* cubic AuInSn [#216]: DFT-HSE06 (remark: doubtful: it includes the strain energy of another functional's geometry) formation enthalpy -0.18 eV/atom
* (100)-oriented tetragonal Pb₄SnTe₅ surface [#139], 9.1 Å film: DFT (LDA) ionization energy 4.83 eV
* hexagonal Mg₁₄YSn [#187]: TPSS density of states within about 0.4 eV of the Fermi energy 0.518 states/eV per atom
* monoclinic TiSnPt₂Se₈ [#12], neutral antisite platinum on the selenium sublattice (site 3 of 4), 24-atom cell, from the pure elements: DFT (LDA) (remark: doubtful: it includes the strain energy of another functional's geometry) E_form 1.56 eV